Simulation summary

Compound & Space group & Case & Functional & Result \\
\hline
CsKMoF6 & F-43m & uniaxial strain ε = +0.8% along [111] & PET-OMat-S (machine-learned potential) & strain energy 0.051 meV per atom; applied uniaxial stress (σ > 0 for tension) 0.092 GPa \\
clinoenstatite (magnesium metasilicate) & - & (010)-plane biaxial strain: +1.6% & GGA-PBEsol & m_e* 0.42 m_e \\
LaLi & Pm-3m & - & vdW-DF-C09 & E_form 0.19 eV/atom \\
YMnCo & Imma & (001)-plane biaxial strain: -1% & MACE-MPA-0 (machine-learned potential) & volume 16.2 Å3/atom \\